## Fe2LaP2 in I4/mmm, tetragonal
PBEsol results
density of states within about 0.2 eV of the Fermi level: 0.695 states/eV per atom
Drude plasma energy (mean over directions): 4.057 eV
Drude plasma energy (in the basal plane): 3.552 eV
Drude plasma energy (along c): 4.914 eV
resistivity times mean free path, ρλ (mean over directions): 11.29 10⁻¹⁶ Ω m²
resistivity times mean free path, ρλ (in the basal plane): 14.46 10⁻¹⁶ Ω m²

## Ag2CuSn in P3m1, trigonal
SCAN results
remark: doubtful
density of states within about 0.2 eV of the Fermi level: 0.303 states/eV per atom

## MoSi2-type AlCr2, +1% [110] uniaxial strain
RPBE results
density of states within about 0.2 eV of the Fermi level: 0.900 states/eV per atom
mean Fermi velocity: 2.572 10⁵ m/s
energy relative to the unstrained cell: 1.030 meV/atom
uniaxial stress, positive in tension: 2.765 GPa

## BaFe2O6Zr in P4/mmm, tetragonal
revPBE results
density of states within about 0.2 eV of the Fermi level: 0.529 states/eV per atom
spin polarisation near the Fermi level: -63.28 %
largest spin moment on one atom: 2.334 μB

## TiMoN in I41md, +2.4% uniaxial strain along [100]
revPBE results
density of states within about 0.2 eV of the Fermi level: 0.789 states/eV per atom

## face-centered cubic platinum, (001) biaxial strain, ε = -0.8%
PBEsol results
density of states within about 0.2 eV of the Fermi level: 1.763 states/eV per atom
mean Fermi velocity: 4.333 10⁵ m/s
energy relative to the unstrained cell: 1.702 meV/atom
mean in-plane stress, positive in tension: -2.286 GPa

## delafossite PdCoO2 in R-3m, +1% biaxial strain in the (0001) plane
LDA results
remark: doubtful
density of states within about 0.2 eV of the Fermi level: 0.179 states/eV per atom
mean Fermi velocity: 4.691 10⁵ m/s

## VZn2Al in P4/mmm, -3% biaxial strain in the (100) plane
LDA results
density of states within about 0.2 eV of the Fermi level: 0.314 states/eV per atom
mean Fermi velocity: 4.590 10⁵ m/s
energy relative to the unstrained cell: 22.80 meV/atom
mean in-plane stress, positive in tension: -9.939 GPa

## fluorite-type Al2Cu, at 10 gigapascals
PBEsol results
density of states within about 0.2 eV of the Fermi level: 0.269 states/eV per atom
mean Fermi velocity: 11.55 10⁵ m/s

## Mg2MoAs2F in P-6m2
PBEsol results
density of states within about 0.2 eV of the Fermi level: 0.298 states/eV per atom

## BGa3Sb4 in R3m, rhombohedral
SCAN results
density of states within about 0.2 eV of the Fermi level: 0.037 states/eV per atom

## Si4TaTi2Zr in Pmmm, orthorhombic, at 6 gigapascals
PBE results
density of states within about 0.2 eV of the Fermi level: 0.502 states/eV per atom

## CuSn2Zn3 in Pmm2, orthorhombic, +1.5% (100) biaxial strain, out-of-plane dimension fixed
PBEsol results
density of states within about 0.2 eV of the Fermi level: 0.318 states/eV per atom
mean in-plane stress, positive in tension: 2.253 GPa

## hcp Ru in P63/mmc, at 7.5 GPa
PBEsol results
density of states within about 0.2 eV of the Fermi level: 0.768 states/eV per atom
mean Fermi velocity: 6.763 10⁵ m/s
melting point: 2987 K
measured: Ru (cph, P63/mmc) at ambient pressure: melting point 2310 °C

## NbO4V in I-4m2, tetragonal
PBEsol results
density of states within about 0.2 eV of the Fermi level: 0.579 states/eV per atom
spin polarisation near the Fermi level: 89.67 %
largest spin moment on one atom: 1.330 μB
energy relative to the P21/c structure: 41.50 meV/atom

## hexagonal close-packed lanthanum
PBEsol+SOC results
density of states within about 0.2 eV of the Fermi level: 1.967 states/eV per atom
mean Fermi velocity: 3.309 10⁵ m/s

## Ba2O6PbSn in P4/mmm, tetragonal, +0.5% [110] uniaxial strain
r²SCAN results
remark: doubtful: the average over energy may be far from the value at the Fermi level itself, and can even change the other way
density of states within about 0.2 eV of the Fermi level: 0.193 states/eV per atom

## GaSeTeTl in P4mm, tetragonal
PBEsol results
density of states within about 0.2 eV of the Fermi level: 0.410 states/eV per atom
mean Fermi velocity: 6.477 10⁵ m/s

## Ge3SSe5, 2D sheet
PBE results
density of states within about 0.2 eV of the Fermi level: 0.219 states/eV per atom

## Si3CGe2 in P3m1, -1% biaxial strain in the (10-10) plane
GFN1-xTB (tight binding) results
density of states within about 0.2 eV of the Fermi level: 0.071 states/eV per atom
energy relative to the unstrained cell: -11.12 meV/atom
mean in-plane stress, positive in tension: 1.248 GPa

## Co4Fe in I4/mmm, tetragonal, +2% [100] uniaxial strain
PBEsol results
density of states within about 0.2 eV of the Fermi level: 0.993 states/eV per atom
spin polarisation near the Fermi level: -61.53 %
largest spin moment on one atom: 2.463 μB
energy relative to the unstrained cell: 3.615 meV/atom
uniaxial stress, positive in tension: 5.213 GPa

## NiSnSb2 in R3m
LDA results
density of states within about 0.2 eV of the Fermi level: 0.631 states/eV per atom
mean Fermi velocity: 5.598 10⁵ m/s

## CuZr in Pm-3m, cubic, (001) biaxial strain, ε = +1.5%
PBE+SOC results
density of states within about 0.2 eV of the Fermi level: 1.390 states/eV per atom
mean Fermi velocity: 2.941 10⁵ m/s

## HfSi4Ti3 in Pm, monoclinic
LDA results
density of states within about 0.2 eV of the Fermi level: 0.281 states/eV per atom